delafossite CuRhO2 (element: Cu) was studied in PBEsol+U+V (U and V by linear response), where its largest moment of an atom by PBEsol+U+V equals 0.00 μB.
rhombohedral Ni3MnFe2O8 (R-3m) (element: Ni) was studied in PBEsol+U+V (U and V by linear response), where its largest moment of an atom by PBEsol+U+V equals 3.62 μB.
Within PBEsol+U+V (U and V by linear response), SrCoMnThO6 (P-1) (element: Co) is found to have a largest moment of an atom by PBEsol+U+V of 2.96 μB.
trigonal CoMnSe2 (P-3m1) (element: Co) was studied in PBEsol+U+V (U and V by linear response), where its largest moment of an atom by PBEsol+U+V equals 4.44 μB.
Within PBEsol+U+V (U and V by linear response), FeHfF6 (Immm) is found to have a largest moment of an atom by PBEsol+U+V of 3.48 μB.
cubic Cr2TiO4 (Fd-3m) (element: Ti) was studied in PBEsol+U+V (U and V by linear response), where its largest moment of an atom by PBEsol+U+V equals 2.62 μB.
orthorhombic Sr2CoO4 (Ama2) (element: Co) was studied in PBEsol+U+V (U and V by linear response), where its largest moment of an atom by PBEsol+U+V equals 2.88 μB.
Within PBEsol+U+V (U and V by linear response), monoclinic MnV2O5 (C2/c) (element: Mn) is found to have a largest moment of an atom by PBEsol+U+V of 4.17 μB.